Simulation summary

At the r2SCAN + one-dimensional multiphonon theory with HSE06 coupling level, Nb_Mg in rock-salt MgO (net spin 1 μB at charge +2 and 2 μB at charge +1) (remark: the carrier changes its orbital on the way; from an extrapolated curve; other routes probably dominate; such values missed their lab check badly, and real capture can be far faster) shows a direct MPE electron capture cross section at 300 K (initial charge +2) of 2.7e-22 cm².
At the rev-vdW-DF2 level, HCl adsorbed on Ni-terminated δ-Ni2Si(100) (axes b < a < c) precovered with 5.7 Cl per nm² (1.05 nm² cell) (remark: an adsorbed state may be short-lived) shows a nearest surface Ni distance from adsorbate Cl of 2.28 Å and a d(Cl–H) in the adsorbate of 1.36 Å.
According to LAK on r2SCAN geometries, an O atom (bonded to 1 In and 2 Ga; 3.30 Å from the defect) at an O vacancy holding one H (charge +1; as H on metal; the missing O was bonded to 3 Ga; nearest metals Ga at 1.9 Å, Ga at 1.9 Å, Ga at 2.6 Å, In at 3.2 Å and Ga at 3.3 Å) in indium gallium oxide (amorphous, 1 In per 2 Ga) (remark: such values missed their lab check; a learned potential made the glass) has a ¹⁷O quadrupole coupling C_Q (eQV_zz/h) of 4.88 MHz.
At the optB86b-vdW on r2SCAN geometries level, Cr_Si in ZrSi2 in Cmcm, #63 (the lowest of the inequivalent sites) (remark: not checked against measurements) shows a dissolution energy of Cr with elemental bulk Cr and Si as reference states of 1.66 eV.
At the r2SCAN+rVV10 level, the reaction Zn-O + H2S → Zn-SH + H-O of one molecule with one Zn-O bond in amorphous InGaZnO4 (at one 2.01 Å bond picked as typical, with the attacked Zn bonded to 4 O, and the leaving O to 2 Zn and 2 In at angles of 107°, 118° and 127° to the bond, in the product) (remark: a learned potential made the glass; other bonds change too; the molecule falls apart with no barrier) shows an attacked-Zn Bader charge of 1.22 e, a QTAIM charge of the leaving O atom of -1.27 e, a partial charge (Bader) on the molecule's S of -0.57 e and a net atomic charge of the transferred H from Bader analysis of 0.59 e.
According to r2SCAN, a Ga atom (bonded to 5 O at 1.81 to 2.35 Å) in a-In–Ga–Zn–O with cation ratio In:Ga:Zn = 1:3:2 (defect-free, quenched sample 6) (remark: such values missed their lab check; a learned potential made the glass; the sign means little, as η is near 1) has a nuclear quadrupole coupling constant C_Q of ⁷¹Ga of -19.2 MHz and an asymmetry parameter of the nuclear quadrupole interaction of 0.96.
According to RPBE//rev-vdW-DF2, the reaction W(CH3C(CH2)(CH3)N)((CH3)3CN)(N(CH3)2)2* → W((CH3)3CN)(N(CH3)2)2* + CH3C(CH2)(CH3)N* on W(110) (remark: the barrier may be far too high, as the top wasn't joined to the reactant; no saddle, as the path falls straight to the products) has an activation energy along the proposed path, from the adsorbed reactant of 0.82 eV.
According to HSE06-D3(BJ)//r2SCAN+rVV10, the etch step (*Ge)Ge(OH)3 + HF(g) → *GeH + GeF(OH)3(g) (HF breaking the last Ge-Ge back bond; once the site has reacted with 2 H2O) on Ge(111), with one H on each top Ge atom (1.25 nm² cell) (remark: its k-points omit Γ, so the gap may be too wide) has a computed initial thin-slab band gap including surface states of 1.86 eV, a vacuum-aligned HOMO level of the starting slab of -4.92 eV, an E_LUMO − E_vac of the slab before reaction of -3.06 eV and a computed thin-slab bandgap (transition state, surface states included) of 1.57 eV.
According to r2SCAN, a Ga atom (bonded to 4 O; 2.30 Å from the defect) at interstitial H (charge +1; as a hydroxyl; nearest metals Ga at 2.3 Å, In at 2.5 Å, Ga at 2.8 Å, In at 2.9 Å and Zn at 3.0 Å) in a-In–Ga–Zn–O with cation ratio In:Ga:Zn = 5:1:3 (remark: such values missed their lab check; a learned potential made the glass; includes a lasting rearrangement of the glass) has a nuclear quadrupole coupling constant C_Q of ⁷¹Ga of 22.2 MHz and an asymmetry parameter of the nuclear quadrupole interaction of 0.41.
According to PBEsol, rock-salt MgO with 2 Al and 2 Li on Mg sites in a 16-formula-unit supercell (lowest arrangement found, stress-free, space group P4/mmm, pseudocubic axes a ≤ b ≤ c) (remark: the same calculation in PBEsol on the r2SCAN+rVV10 structure missed its lab check) has a high-frequency dielectric constant along a of 3.17, a bb component of the electronic dielectric tensor of 3.16 and a high-frequency dielectric constant along c of 3.16.
At the PBEsol ΔSCF on r2SCAN+rVV10 geometries level, a surface Hf atom (bonded to 5 O, and to F and Xe of the adsorbate; 1.0 Å below the adsorbate-free surface's top heavy atom) beside reacted XeF2 (split into Xe (on Hf) and 2 × F (on Hf)) on bare m-HfO2(001) surface (coverage 0.95 per nm²) (remark: its lab check passed, but had no case like this; the surface is metastable, as it has a lower form; other products may be lower; less sure for a transition metal in a compound) shows a Hf 4f7/2 core-level shift with respect to the substrate line of 0.23 eV.
At the RPBE level, GB diffusion of F in the Σ5 (210)[001] symmetric tilt GB of fcc Rh (remark: the same calculation in r2SCAN missed its lab check) shows an Em(F_i) along [001] of 0.59 eV and an Em(F_i) along [1-20] of 1.03 eV.
At the r2SCAN level, an O atom (bonded to 1 In and 2 Ga; 3.00 Å from the defect) at an O vacancy with one H 4.3 Å away (charge -1; as H on metal; the missing O was bonded to 1 In and 2 Ga; the metals nearest to the vacant site are Ga at 1.6 Å, Ga at 1.7 Å, In at 1.8 Å, Ga at 2.7 Å and Ga at 4.2 Å) in indium gallium oxide (amorphous, 1 In per 1 Ga) (remark: such values missed their lab check; a learned potential made the glass; metals trap two of the electrons, and in HSE06 such forms are almost never as stable as charge +1) shows a ¹⁷O quadrupole coupling C_Q (eQV_zz/h) of 4.69 MHz and an asymmetry parameter of the nuclear quadrupole interaction of 0.55.
According to PBEsol on r2SCAN geometries, vacancy-assisted diffusion of substitutional Si on N sites in TaTiN2 in I41/amd, #141 (an ordered alloy) (remark: not checked against measurements; activation energies built on it missed their lab check) has a migration barrier within the (001) plane of 2.69 eV, an upper bound on the migration barrier for three-dimensional diffusion of 2.73 eV and a highest transition-state energy among the impurity hops, referenced to the ground-state impurity–vacancy complex of 2.69 eV.
According to LAK on r2SCAN geometries, an O atom (bonded to 2 Ga and 1 Zn; 3.17 Å from the defect) (the higher in coupling of 2 such) at an O vacancy (charge +2; the missing O was bonded to 2 Ga and 1 Zn; nearest metals Ga at 1.9 Å, Zn at 2.0 Å, Ga at 2.7 Å, Ga at 3.3 Å and Zn at 3.4 Å) in gallium zinc oxide (amorphous, 1 Ga per 1 Zn) (remark: such values missed their lab check; a learned potential made the glass) has a ¹⁷O quadrupole coupling C_Q (eQV_zz/h) of 4.98 MHz.
At the rev-vdW-DF2 on r2SCAN+rVV10 geometries level, the reaction Si-CH3 + HBr → Si-Br + CH4 of one molecule with one Si-CH3 bond in methyl-terminated OSG (SiCOH) with Me/Si ≈ 0.33 (Si30C10O55H30 cell) (at one 1.83 Å bond picked for a low transition state, with the attacked Si bonded to 3 O and 1 C, and the leaving C to 3 H and 1 Si at angles of 110°, 110° and 112° to the bond) (remark: the same calculation in r2SCAN+rVV10 missed its lab check on reaction energies; the glass is a bond-switching model) shows a reaction energy (relative to the gas-phase molecule and pristine glass, by-product in the gas phase, negative if exothermic) of -0.85 eV.
At the r2SCAN level, the C_S–Cl_S center in 2H-MoS2 (2H polytype, at the measured lattice, charge 0, C3v symmetry, local vibrational mode: the highest of 2, 2-fold degenerate) shows a harmonic vibrational frequency shift on substituting ¹³C for the defect's ¹²C of -22.4 1/cm.
At the DD-r2SCAN level, the As_N–As_N center in wurtzite GaN in P63mc, #186 (net spin 1 μB at charge +1 and 0 μB at charge 0) shows a mass-weighted lattice relaxation ΔQ between the +1 and 0 charge states of 2.74 amu^½ Å and a ΔR_max between charge states +1 and 0 of 0.15 Å.
According to transition-state theory on RPBE with r2SCAN+rVV10's prefactor, isolated W(ads) at step B (triangular microfacet) of Ir(111) (remark: the same calculation in r2SCAN+rVV10 missed its lab check on barriers; the search for paths was incomplete; the adatom is metastable, as it's lower once it enters or rearranges the surface; a saddle lies slightly off the traced path) has a rate constant k(25 °C) per path for descent of the step by hopping of 350 s⁻¹, a rate constant k(100 °C) per path for descent of the step by hopping of 33000 s⁻¹, a rate constant k(250 °C) per path for descent of the step by hopping of 6e+06 s⁻¹ and a rate constant k(400 °C) per path for descent of the step by hopping of 1.1e+08 s⁻¹.
According to RPBE//rev-vdW-DF2, Mo((CH3)3CN)2(N(CH3)2)2 adsorbed on Si-terminated tetragonal MoSi2(112) precovered with 4.8 Cl per nm² (1.65 nm² cell) (remark: the same calculation in rev-vdW-DF2 missed its lab check on clean surfaces; the surface itself rearranges; the layer rearranges into a higher form than its reference, and a lower one may exist; it binds differently on the clean surface) has a weakening of adsorption relative to the clean surface (positive if weaker) of 2.68 eV.
According to ωB97X-D3(BJ), the transition state of the gas-phase ligand exchange Ru(CH2CHCH2)2(cod) + SiH2Cl2 → Ru(CH2CHCH2)(cod)Cl + SiH2ClCH2CHCH2 (singlet path; cod: 1,5-cyclooctadiene) has an imaginary-mode wavenumber (magnitude) of 297 1/cm and a net charge of the first reactant fragment from Hirshfeld population analysis of 0.13 e.
According to r2SCAN, the Hf_La–H_i center in hexagonal La2O3 (charge +2, C1 symmetry, local vibrational mode: the highest of 3 found about its light atoms, mainly a stretch of O-H) has a fraction of the mode's kinetic energy localized on the defect's H atom of 0.94, a modal KE fraction (O neighbour, 0.99 Å from defect H) of 0.06 and a polar angle θ of the displacement relative to c (defect H) of 52 degrees.
At the r2SCAN-D4/SMD//B3LYP-D4 level, the aqueous cleavage of the Si-C bond of Si(OSiH3)(OH)2-CH3 (a cluster model of a low-k organosilicate) by HF with H3O⁺ (3 further explicit waters, etchant at 1 mol/L, its parts already together, associative path) (remark: this method missed its lab check) shows a largest free energy barrier at 25 °C measured from the reactants or any preceding minimum of 147.0 kJ mol⁻¹ and a log10 of the Eyring rate constant per bond (s⁻¹) at 25 °C and 1 M preassociated etchant of -13.0.
At the r2SCAN level, Br_i diffusion in Cu in Fm-3m, #225 (on the way Br takes a site of Cu and pushes that atom out) (remark: not checked against measurements; the small cell strains the interstitial, raising its energy; the small cell strains the saddle, raising its energy; one hop wasn't confirmed by a DFT saddle, so a barrier may be higher) shows a 3D migration energy barrier Em without zero-point correction of 0.39 eV and a 3D migration energy barrier Em with zero-point correction of 0.37 eV.